| formula | system | functional | remark | result |
|---|---|---|---|---|
| the reaction CH3O* → CH3* + O* on Ni/Si-terminated NiSi(010) (axes b < a < c) | - | harmonic transition-state theory on RPBE//rev-vdW-DF2 | - | log10 of the forward rate constant in s⁻¹ (200 °C) 0.4; log10 of the forward rate constant in s⁻¹ (300 °C) 2.8; log10 of the forward rate constant in s⁻¹ (400 °C) 4.4; log10 of the backward rate constant in s⁻¹ (300 °C, per site at unit coverages) -7.1 |
| reaction CH* → C* + H* on Al/Sc-terminated Al3Sc(111) precovered with 13.8 Al per nm² | 1.16 nm² cell | harmonic transition-state theory on optB88-vdW//rev-vdW-DF2 | the same calculation in rev-vdW-DF2 missed its lab check on clean surfaces' barriers | log10 of the forward rate constant in s⁻¹ (200 °C) -1.6; log10 of the forward rate constant in s⁻¹ (300 °C) 1.1; log10 of the forward rate constant in s⁻¹ (400 °C) 2.9; log10 of the backward rate constant in s⁻¹ (300 °C, per site at unit coverages) 5.9 |
| loss of one H atom from adsorbed SiH2F2 to the surface, forming SiHF2* and H*, on Si-terminated NbSi2(10-12) | - | harmonic transition-state theory on r2SCAN+rVV10//rev-vdW-DF2 | the same calculation in rev-vdW-DF2 missed its lab check on barriers | log10 of the forward rate constant in s⁻¹ (200 °C) 12.7; log10 of the forward rate constant in s⁻¹ (300 °C) 12.8; log10 of the forward rate constant in s⁻¹ (400 °C) 12.9; log10 of the backward rate constant in s⁻¹ (300 °C, per site at unit coverages) 9.8; log10 of the reaction probability per collision from the gas (300 °C) 0.0 |
| decomposition of adsorbed Al(CH3CH(CH3)O)(CH3) to adsorbed Al(CH3) and CH3CH(CH3)O on aluminum-terminated Al3Ti(110) | - | harmonic transition-state theory on rev-vdW-DF2 | this method missed its lab check on barriers; the saddle has no imaginary mode on a rigid slab | log10 of the forward rate constant in s⁻¹ (200 °C) 6.9; log10 of the forward rate constant in s⁻¹ (300 °C) 7.9; log10 of the forward rate constant in s⁻¹ (400 °C) 8.6; log10 of the backward rate constant in s⁻¹ (300 °C, per site at unit coverages) 10.5 |